Computed values

Within hybrid DFT (HSE06), the skutterudite iridium triarsenide(110) surface (terminated by 2 As over Ir2As2, from the bulk band edges) is found to have an ionization potential (IP) of 4.71 eV.